Simulation summary

According to PET-OMat-S (machine-learned potential), Mn5Ni (P-62m) has a bulk modulus K of 163 GPa. At the PBEsol level, orthorhombic Al1 Fe1 Ge1 (Pnma, orthorhombic) shows a bulk modulus K of 152 GPa. At the CHGNet 0.3.0 (machine-learned potential) level, Cu2CoAlO4 (P-3m1) shows a bulk modulus K of 143 GPa. At the SevenNet-0 (machine-learned potential) level, beta1-K₂UF₆ shows a bulk modulus K of 43 GPa. According to PBEsol, VCu3 (Fm-3m) has a bulk modulus K of 183 GPa. According to MACE-MPA-0 (machine-learned potential), Ca2CdO3 (P-3m1) has a bulk modulus K of 109 GPa. At the r2SCAN level, orthorhombic Co6 Cu5 Nb1 (Cmmm, orthorhombic) (remark: doubtful: it relaxed to a cell whose proportions differ from the given one's by over 8%) shows a bulk modulus K of 175 GPa. According to WC, tetragonal Ag1 Au2 In1 Sb2 (P4̄m2, tetragonal) has a bulk modulus K of 84 GPa.